Task: estimate the r2SCAN with spin–orbit coupling result for hole-type charge carriers in zircon-type AsO4Sm.
Answer: highest power factor over relaxation time (300 K) 33 ×10¹⁰ W/(m K² s), highest power factor over relaxation time (600 K) 54 ×10¹⁰ W/(m K² s) and highest power factor over relaxation time (900 K) 60 ×10¹⁰ W/(m K² s)